Computed values

Q: What does rev-vdW-DF2 give for SnMoS$_{2}$Se$_{2}$ (P3m1) (at the lattice parameters of ZrSnS$_{2}$Se$_{2}$)?
A: The mean distance to the closest neighbouring atom is 2.602 Å and the average Mo-site bond length (6 nearest neighbors) is 2.567 Å.

Q: What does PBEsol give for InSb$_{2}$P$_{3}$ (Imm2) (at the lattice parameters of InAl$_{2}$P$_{3}$)?
A: The mean distance to the closest neighbouring atom is 2.403 Å and the average Sb-site bond length (4 nearest neighbors) is 2.713 Å.

Q: What does LDA give for Cu$_{5}$Mo (R-3c) (+3% biaxial strain in (0001), no Poisson relaxation)?
A: The mean distance to the closest neighbouring atom is 2.566 Å, the minimum distance from Cu to its nearest neighbors is 2.552 Å and the longest Cu bond length in the first coordination shell is 2.661 Å.

Q: What does PBE give for a two-dimensional crystal of molybdenum ditelluride?
A: The mean distance to the closest neighbouring atom is 2.736 Å, the distance between the outermost atomic planes is 3.619 Å, the lattice parameter along the a axis is 3.554 Å and the average Mo-site bond length (6 nearest neighbors) is 2.736 Å.